Crystal, Space group, Case, Functional, Remark, Result
MgGeN2, R3m, "uniaxial [0001] strain of +1%, laterally clamped", r2SCAN, -, average distance from each atom to its closest neighbor 1.878 Å; smallest first-neighbour distance of germanium 1.761 Å; maximum first-shell bond length around germanium 1.761 Å
Y2Au2Sn, Immm, on the lattice of Y2Pt2Sn, r2SCAN, -, average distance from each atom to its closest neighbor 2.781 Å; ⟨d⟩ from the Au site to its 10 NNs 2.967 Å
β-As2Te3, R-3m, "+1.6% biaxial strain parallel to (0001), zero out-of-plane strain", r2SCAN+D3(BJ), -, average distance from each atom to its closest neighbor 2.876 Å; smallest first-neighbour distance of tellurium 2.846 Å; maximum first-shell bond length around tellurium 2.995 Å
delta-NbNi3, -, "uniaxial [010] strain of +2%, laterally clamped", r2SCAN, -, average distance from each atom to its closest neighbor 2.524 Å; smallest first-neighbour distance of nickel 2.510 Å; maximum first-shell bond length around nickel 2.698 Å
ZrS2, P63mc, using the SnS2 cell parameters, r2SCAN+D3(BJ), -, average distance from each atom to its closest neighbor 2.561 Å; ⟨d⟩ from the Zr site to its 6 NNs 2.561 Å
VNiGa, I4mm, on the lattice of VRuGa, r2SCAN, -, average distance from each atom to its closest neighbor 2.545 Å; ⟨d⟩ from the Ni site to its 14 NNs 2.757 Å
SrLa2Se2F4, I4/mmm, on the lattice of SrLa2S2F4, HSE06, -, average distance from each atom to its closest neighbor 2.606 Å; ⟨d⟩ from the Se site to its 9 NNs 3.114 Å
CdTe, -, under +0.75% shear between [110] and [001], r2SCAN, -, average distance from each atom to its closest neighbor 2.838 Å; smallest first-neighbour distance of tellurium 2.838 Å; maximum first-shell bond length around tellurium 2.842 Å
PH4Br, P4/nmm, under +4.5% shear between [100] and [001], HSE06+D3, -, average distance from each atom to its closest neighbor 1.591 Å; smallest first-neighbour distance of bromine 2.542 Å; maximum first-shell bond length around bromine 2.717 Å
BaAg2PtAu, I4mm, using the BaMg2PtAu cell parameters, r2SCAN, -, average distance from each atom to its closest neighbor 2.841 Å; ⟨d⟩ from the Ag site to its 8 NNs 2.967 Å
SrHfO3, Cmcm, "+3% biaxial strain parallel to (010), zero out-of-plane strain", r2SCAN, -, average distance from each atom to its closest neighbor 2.220 Å; smallest first-neighbour distance of hafnium 2.083 Å; maximum first-shell bond length around hafnium 2.131 Å
beta-cristobalite SiO2, I-42d, under +2.4% shear between [110] and [001], r2SCAN, -, average distance from each atom to its closest neighbor 1.612 Å; smallest first-neighbour distance of oxygen 1.612 Å; maximum first-shell bond length around oxygen 1.613 Å
SrPbSSe, R3m, using the BaPbSSe cell parameters, PBEsol, -, average distance from each atom to its closest neighbor 3.076 Å; ⟨d⟩ from the Sr site to its 6 NNs 3.113 Å
Mg3Hg3Se2S4, Cm, using the Cd3Hg3Se2S4 cell parameters, HSE06, -, average distance from each atom to its closest neighbor 2.546 Å; ⟨d⟩ from the Mg site to its 4 NNs 2.564 Å
In2AlGaN3Sb, Cm, using the In2AlGaN3As cell parameters, r2SCAN, -, average distance from each atom to its closest neighbor 2.054 Å; ⟨d⟩ from the Sb site to its 4 NNs 2.557 Å
Ni2PdIn, P4/mmm, using the Ni2AuIn cell parameters, r2SCAN, -, average distance from each atom to its closest neighbor 2.687 Å; ⟨d⟩ from the Pd site to its 12 NNs 2.735 Å
CuRhO2, R-3m, using the CuGaO2 cell parameters, PBEsol, "doubtful: a control may not isolate what it is meant to, or may not be quite as described", average distance from each atom to its closest neighbor 1.858 Å
ordered SrTe0.25Se0.75, R-3m, using the Ba4TeSe3 cell parameters, r2SCAN, -, average distance from each atom to its closest neighbor 3.359 Å; ⟨d⟩ from the Sr site to its 6 NNs 3.376 Å
GeO2, Pna21, uniaxial strain ε = +1% along [100], r2SCAN, doubtful: two programs disagree under PBEsol, average distance from each atom to its closest neighbor 1.742 Å; smallest first-neighbour distance of oxygen 1.742 Å; maximum first-shell bond length around oxygen 1.748 Å
Bi6WO12, R-3, under +4.5% shear between [1-100] and [11-20], r2SCAN, -, average distance from each atom to its closest neighbor 2.069 Å; smallest first-neighbour distance of bismuth 2.142 Å; maximum first-shell bond length around bismuth 3.024 Å
MgS, P42/mnm, using the MgSe cell parameters, r2SCAN, -, average distance from each atom to its closest neighbor 2.569 Å; ⟨d⟩ from the S site to its 4 NNs 2.572 Å
InSiS3, P-31m, "+1% biaxial strain parallel to (0001), zero out-of-plane strain", HSE06+D3, -, average distance from each atom to its closest neighbor 2.243 Å; smallest first-neighbour distance of indium 2.672 Å; maximum first-shell bond length around indium 2.672 Å
LaGe5, Immm, "+2.25% biaxial strain in the (100) plane, other dimensions held", r2SCAN, -, average distance from each atom to its closest neighbor 2.722 Å; smallest first-neighbour distance of lanthanum 3.237 Å; maximum first-shell bond length around lanthanum 3.592 Å
CaB2HfO6, R-3c, "-3.6% biaxial strain parallel to (0001), zero out-of-plane strain", r2SCAN, -, average distance from each atom to its closest neighbor 1.524 Å; smallest first-neighbour distance of boron 1.361 Å; maximum first-shell bond length around boron 1.361 Å
TaPt2S3Se3, P3m1, "uniaxial [1-100] strain of -2.4%, laterally clamped", r2SCAN+D3(BJ), -, average distance from each atom to its closest neighbor 2.445 Å; smallest first-neighbour distance of platinum 2.381 Å; maximum first-shell bond length around platinum 2.470 Å
MgTiNi4, F-43m, using the MgHfNi4 cell parameters, r2SCAN, -, average distance from each atom to its closest neighbor 2.531 Å; ⟨d⟩ from the Ti site to its 16 NNs 2.841 Å
ordered In0.8Al0.2As0.8Sb0.2, R3m, using the In4AlP4Sb cell parameters, r2SCAN, -, average distance from each atom to its closest neighbor 2.544 Å; ⟨d⟩ from the As site to its 4 NNs 2.552 Å
InSbTe3, R3m, under +3% shear between [1-100] and [0001], r2SCAN+D3(BJ), -, average distance from each atom to its closest neighbor 2.955 Å; smallest first-neighbour distance of indium 2.884 Å; maximum first-shell bond length around indium 3.213 Å
SrPbC4N4S4, C2, on the lattice of BaPbC4N4S4, HSE06, -, average distance from each atom to its closest neighbor 1.518 Å; ⟨d⟩ from the Sr site to its 4 NNs 2.686 Å
HfNiSi, Pnma, on the lattice of HfPtSi, PBEsol, -, average distance from each atom to its closest neighbor 2.526 Å; ⟨d⟩ from the Ni site to its 4 NNs 2.456 Å
Ag3TaSSe3, R3m, "-2.25% biaxial strain parallel to (0001), zero out-of-plane strain", r2SCAN, -, average distance from each atom to its closest neighbor 2.446 Å; smallest first-neighbour distance of tantalum 2.315 Å; maximum first-shell bond length around tantalum 2.478 Å
Sr2NiCuSb2, P-6m2, "+2.4% biaxial strain parallel to (0001), zero out-of-plane strain", r2SCAN, -, average distance from each atom to its closest neighbor 2.883 Å; smallest first-neighbour distance of copper 2.605 Å; maximum first-shell bond length around copper 2.605 Å